Sn<sub>8</sub>CuSrBa<sub>6</sub>O<sub>24</sub> (space group Amm2, no. 38) / PBEsol / bulk modulus B 144 GPa
MnVP (space group Pnma, no. 62), (101)-oriented surface / r2SCAN / surface energy per unit area 2.13 J/m²
MgSrGe (space group P4/nmm, no. 129), elements: metals / r2SCAN / formation energy E<sub>f</sub> of the most favorable swap defect between two different elements 2.39 eV
PdRuHf<sub>2</sub>As<sub>2</sub> (space group I-42d, no. 122) / r2SCAN / atomic volume 18.7 Å^3/atom
Zn2BeS3 (space group Cc) / r2SCAN+rVV10 / ΔH<sub>f</sub> -1.04 eV/atom
Al<sub>6</sub>Co<sub>2</sub>BeO<sub>12</sub> (space group R-3m, no. 166), neutral vacant oxygen site / r2SCAN+U / total magnetic moment change ΔM upon vacancy formation 0.00 μ_B
ordered Cs<sub>4.5</sub>K<sub>1.5</sub>MnW<sub>2</sub>O<sub>12</sub> (space group P1, no. 1), neutral vacant oxygen site / r2SCAN+U / total magnetic moment change ΔM upon vacancy formation 2 μ_B
Hf<sub>9</sub>SbTe<sub>17</sub> (space group P3m1, no. 156) / r2SCAN / net magnetic moment μ 0.00 μ_B/atom
ZrGeSi (space group Cmcm, no. 63) / r2SCAN / net magnetic moment μ 0.00 μ_B/atom
TlScHf2S6 (space group P-31m) / r2SCAN / modulus of rigidity 17 GPa / E 44 GPa
Zn<sub>2</sub>Sr (space group Imma, no. 74), (011)-oriented surface / r2SCAN / surface energy per unit area 0.54 J/m²
TaIr<sub>2</sub>O<sub>6</sub> (space group P4<sub>2</sub>/mnm, no. 136) / r2SCAN / bulk modulus B 281 GPa